DFT results

Q: What does r2SCAN+SOC give for C15H12N4OS (P-1)?
A: The energy separation of the spin-split valence bands is 0.00 meV, the α (VB spin splitting) is 0.00 eV Å, the spin splitting ΔCB is 0.00 meV and the spin-splitting parameter α of the conduction band is 0.00 eV Å.

Task: estimate the r2SCAN+SOC result for Sc6SeO12 (R-3).
Answer: energy separation of the spin-split valence bands 0.00 meV, α (VB spin splitting) 0.00 eV Å, spin splitting ΔCB 0.00 meV and spin-splitting parameter α of the conduction band 0.00 eV Å

Task: estimate the r2SCAN+SOC result for BiNpO4(OH)2 (P-1).
Answer: energy separation of the spin-split valence bands 0.00 meV, α (VB spin splitting) 0.00 eV Å, spin splitting ΔCB 0.00 meV and spin-splitting parameter α of the conduction band 0.00 eV Å

Task: estimate the r2SCAN+SOC result for Ba2Zr7O16 (R-3).
Answer: energy separation of the spin-split valence bands 0.00 meV, α (VB spin splitting) 0.00 eV Å, spin splitting ΔCB 0.00 meV and spin-splitting parameter α of the conduction band 0.00 eV Å

Task: estimate the r2SCAN+SOC result for Tl2CdSnCl6 (R-3).
Answer: energy separation of the spin-split valence bands 0.00 meV, α (VB spin splitting) 0.00 eV Å, spin splitting ΔCB 0.00 meV and spin-splitting parameter α of the conduction band 0.00 eV Å

Q: What does r2SCAN+SOC give for C4H14Cl2N2 (P21/c)?
A: The energy separation of the spin-split valence bands is 0.00 meV, the α (VB spin splitting) is 0.00 eV Å, the spin splitting ΔCB is 0.00 meV and the spin-splitting parameter α of the conduction band is 0.00 eV Å.

Task: estimate the r2SCAN+SOC result for Fr2TlYCl6 (Fm-3m).
Answer: energy separation of the spin-split valence bands 0.00 meV, α (VB spin splitting) 0.00 eV Å, spin splitting ΔCB 0.00 meV and spin-splitting parameter α of the conduction band 0.00 eV Å

Q: What does r2SCAN+SOC give for YScO2S (P21/m)?
A: The energy separation of the spin-split valence bands is 0.00 meV, the α (VB spin splitting) is 0.00 eV Å, the spin splitting ΔCB is 0.00 meV and the spin-splitting parameter α of the conduction band is 0.00 eV Å.

Task: estimate the r2SCAN+SOC result for SrO2 (C2/c).
Answer: energy separation of the spin-split valence bands 0.00 meV, α (VB spin splitting) 0.00 eV Å, spin splitting ΔCB 0.00 meV and spin-splitting parameter α of the conduction band 0.00 eV Å

Q: What does r2SCAN+SOC give for La2CuScSe5 (Cmc21)?
A: The energy separation of the spin-split valence bands is 0.00 meV, the α (VB spin splitting) is 0.12 eV Å, the spin splitting ΔCB is 6 meV and the spin-splitting parameter α of the conduction band is 0.10 eV Å.

Q: What does r2SCAN+SOC give for C6H5BrN2O2 (Pna21)?
A: The energy separation of the spin-split valence bands is 1 meV and the spin splitting ΔCB is 0.00 meV.

Task: estimate the r2SCAN+SOC result for Lu2Hf2O7 (C2/m).
Answer: energy separation of the spin-split valence bands 0.00 meV, α (VB spin splitting) 0.00 eV Å, spin splitting ΔCB 0.00 meV and spin-splitting parameter α of the conduction band 0.00 eV Å